Calculated properties

Within rev-vdW-DF2, an adlayer of NH2 on Sc/Si-terminated ScSi(010) (axes c < a < b) (1.16 nm² cell) (remark: the surface itself rearranges; may be far too high, as forms that rebuild the surface were set aside) is found to have a work function of the adsorbate-covered surface at 12.0 per nm² of 2.55 eV, a mean Bader partial charge summed over each adsorbate, at 12.0 adsorbates per square nanometer of -0.68 e, a work function of the adsorbate-covered surface at 12.9 per nm² of 2.53 eV, a mean Bader partial charge summed over each adsorbate, at 12.9 adsorbates per square nanometer of -0.68 e, a work function of the adsorbate-covered surface at 13.8 per nm² of 2.37 eV and a mean Bader partial charge summed over each adsorbate, at 13.8 adsorbates per square nanometer of -0.69 e. the gas-phase reaction Ir(thd)(cod) → Ir(cod) + thd (cod: 1,5-cyclooctadiene, thd: 2,2,6,6-tetramethyl-3,5-heptanedionato) was studied in PBE0-D3(BJ), where its Ir-O bond distance to the departing ligand in the reactant complex equals 2.031 Å, its total Mayer-Wiberg bond order to the leaving ligand equals 0.74, its Bader charge of the leaving ligand in the reactant equals -0.61 e and its electronic dissociation energy with fragments kept at their geometries in the reactant equals 578 kJ mol⁻¹. Within harmonic transition-state theory on rev-vdW-DF2, splitting of chemisorbed SiH2I into adsorbed SiH2 and an iodine adatom on Si-terminated TaSi2(10-12) (remark: this method missed its lab check on barriers) is found to have a decadic logarithm of the forward rate coefficient in s⁻¹ at 200 °C of 10.6, a decadic logarithm of the forward rate coefficient in s⁻¹ at 300 °C of 10.9 and a decadic logarithm of the forward rate coefficient in s⁻¹ at 400 °C of 11.2. A Ga atom (bonded to 4 O; 2.60 Å from the defect) at interstitial H (charge -1; as a hydroxyl; nearest metals Ga at 2.5 Å, Zn at 2.6 Å, Ga at 2.6 Å, In at 2.8 Å and Ga at 3.0 Å) in a-InGaZnO4 model prepared by cooling at 270 K/ps was studied in HSE06 on r2SCAN geometries (remark: such values missed their lab check; a learned potential made the glass; metals trap two of the electrons, and in HSE06 such forms are almost never as stable as charge +1; includes a lasting rearrangement of the glass), where its ⁷¹Ga quadrupole coupling constant (C_Q) equals -18.9 MHz. Within DFT (PBEsol), a cluster of 4 Rh atoms on α-cristobalite SiO2(101) terminated by 2.4 OSi(CH3)3 and 2.4 OH groups per square nanometer (lowest-energy geometry found, no chemical reaction with the support) (remark: the same calculation in r2SCAN+rVV10 missed its lab check; an atom lies within the surface; may include a change of the surface itself; rests on an intact structure that is metastable against reacting with the surface) is found to have an energy released per atom when isolated adatoms aggregate into the cluster (positive if exothermic) of 1.21 eV and an adatom detachment energy (one atom, final state an isolated adatom) of 2.68 eV. MoCl5 + CH3 → MoCl4 + CH3Cl (abstraction, gas phase) was studied in ωB97X-D3(BJ), where its Hirshfeld charge of Mo in the first product equals 0.61 e, its C-Cl bond length in the second product (bond formed by the reaction) equals 1.77 Å, its C-Cl Mayer BO (bond formed, product 2) equals 0.97 and its partial atomic charge of carbon in the second product (Hirshfeld method) equals -0.08 e. Ge-doped tetragonal ZrO2 (P42/nmc) with 25% of the cation sites substituted (stress-free, Zr24Ge8O64 SQS supercell, one configuration) was studied in DFT (PBEsol) (remark: the same calculation in r2SCAN+rVV10 missed its lab check; the monoclinic phase is strongly distorted; the tetragonal cell is distorted, and is tetragonal only on average), where its total energy relative to monoclinic equals 5.5 meV per formula unit. Within PBEsol on r2SCAN geometries, one impact of a neutral 15 eV Ar atom on clean Ru(0001) (incident along the normal, aimed at a point 0.1 Å from the middle of the widest gap between the top atoms, on a line that passes 1.46 Å from Ru at the top and 1.58 Å from Ru at the top, slab at 0 K, at the moment of the greatest force on the projectile) (remark: not checked against measurements; one trajectory, not a mean) is found to have an E_pot − E_pot(slab at rest, projectile at ∞) of 9.85 eV.